DFT results

Crystal; Case; Method; Remark; Result
detachment of the C(CHCH3)CHCHCHCH ring from Ru(cyclo[C(CHCH3)CHCHCHCH])* on Ru(0001), with both the ring and Ru remaining adsorbed; -; RPBE//rev-vdW-DF2; this method puts whole depositions too far uphill; energy change of the surface reaction, each species adsorbed on its own -0.56 eV
intermediate of the gas-phase ligand exchange Ru(Me-amd)2(CO)2 + Si2H6 → RuH(Me-amd)(CO)2 + CH3NC(CH3)N(CH3)SiH2SiH3; "singlet, with both the old and the new bonds; Me-amd: N,N'-dimethylacetamidinate"; PW6B95-D3(BJ)//ωB97X-D3(BJ); not checked against measurements; H − H(separated reactants) at 298 K -12.0 kJ mol⁻¹
gaseous CuI2; name: copper diiodide; ωB97M-V//ωB97X-D3(BJ); "the double hybrid and the other functionals disagree; includes a large, rough spin-orbit shift"; VIE 8.73 eV
substrate-free Hf0.5Zr0.5O2 film 6 cation layers thick, cut parallel to the (010) plane of the antipolar Pbca crystal; hkl relative to a 10.0 Å × 5.2 Å × 5.1 Å cell, alternating Hf and Zr cation planes, unpassivated; LDA on r²SCAN+rVV10 geometries; not checked against measurements; "E_surf (mean of both faces) 1.93 J/m²; ΔE vs. bulk monoclinic (P21/c) 536.7 meV per cation; energy of the uncleaved crystal above the bulk monoclinic phase (space group P21/c) 26.8 meV per cation; magnitude of the vacuum-level offset between the two faces 0.82 eV"